Bi2Si3O9 [P63/m], Ge substitutional on O (next to 2 Si), 1 in 18 by PBEsol => energy of substitution 7.55 eV
MgCu2In [P63/mmc], Ag substitutional on Cu, 1 in 12 by r²SCAN+rVV10 => energy of substitution 0.09 eV
Y4ZnC2Bi [P-6m2], Zr substitutional on Y (site 2 of 2), 1 in 16 by PET-OMat-S (machine-learned potential) => energy of substitution -0.52 eV
LaSc2BiO6 [Pmm2], Pb substituting for Bi, 1 in 4 by r²SCAN+SOC (remark: doubtful: it includes the strain energy of another functional's geometry) => energy of substitution 1.38 eV
Rh4InSe8 [I-4m2], Cl substitutional on Se (4-fold site), 1 in 16 by PET-OMat-S (machine-learned potential) => energy of substitution -0.54 eV
L12 Ni3Si, Na substitutional on Si, 1 in 8 by r²SCAN-L (remark: doubtful: it includes the strain energy of another functional's geometry) => energy of substitution 3.44 eV
RuPtNi2Si8 [P-1], Li substitutional on Ni, 1 in 6 by PBEsol => energy of substitution 2.51 eV
Ge6C [C2/m], P substituting for Ge (site 5 of 6), 1 in 24 by HSE06 (remark: doubtful: it includes the strain energy of another functional's geometry) => energy of substitution 0.13 eV
ordered W0.75Mo0.25Se2 [P-6m2], Te substitutional on Se (site 4 of 4), 1 in 24 by rev-vdW-DF2 => energy of substitution 0.85 eV
orthorhombic LaTaO4, Bi substitutional on Ta, 1 in 4 by PBEsol (remark: doubtful: two programs disagree under PBEsol) => energy of substitution 7.89 eV
cubic MgO2, Na substitutional on Mg, 1 in 16 by rev-vdW-DF2 (remark: doubtful: it includes the strain energy of another functional's geometry) => energy of substitution 4.15 eV
Ti5Ga2Sn [Fmmm], In substituting for Sn, 1 in 4 by SevenNet-l3i5 (machine-learned potential) => energy of substitution 0.83 eV
MgAl2O4 [Cmcm], As substitutional on O (next to 4 Al), 1 in 40 by r²SCAN+D3(BJ)-ATM => energy of substitution 11.25 eV
NiAg4Al5 [Pm], Si substitutional on Al (site 1 of 5), 1 in 20 by PET-MAD-S 1.6 (machine-learned potential) => energy of substitution 0.94 eV
HfAu2In [Fm-3m], Cd substituting for In, 1 in 8 by PET-OMat-S (machine-learned potential) => energy of substitution -0.15 eV
Cu2Al3 [P-3m1], Bi substitutional on Al (11-fold site), 1 in 18 by r²SCAN+SOC (remark: doubtful: it includes the strain energy of another functional's geometry) => energy of substitution 2.34 eV